Calculated properties

a-InGaZnO4 at a low density of 5.53 g/cm³, O atom (bonded to 2 In and 2 Ga; 2.86 Å from the defect) at an O vacancy holding two H (charge +2; as one H on metal and a hydroxyl; the missing O was bonded to 2 In and 1 Zn; nearest metals In at 2.1 Å, In at 2.1 Å, Zn at 2.6 Å, Zn at 3.6 Å and Zn at 3.6 Å) by HSE06 on r2SCAN geometries (remark: such values missed their lab check; a learned potential made the glass; the sign means little, as η is near 1) → quadrupole coupling C_Q of ¹⁷O -2.54 MHz